Computed values

According to optB88-vdW, monoclinic Ba₄SrMg₃Si₄ (space group Pm) (remark: doubtful: it includes the strain energy of another functional's geometry) has an energy of mixing ΔE_mix (reference states: BaSrSi and BaMgSi, both in space group Pnma) of 16.08 meV per atom.